compound, symmetry, method, direction-averaged hole mass m_h (harmonic mean) [m_0]
HfGe4SiN8, "C2/m, no. 12", rev-vdW-DF2, 0.398